Calculated properties

Formula & Space group & Case & Theory & ⟨dNN⟩ [Å] & Thickness d from the bottommost to the topmost atom [Å] & Cell length a [Å] & Cell length b [Å] \\
\hline
TaNbS2Se2 & C2/m & sheet, 1 layer & PBE+D3(BJ) & 2.511 & 3.441 & 3.387 & 5.870 \\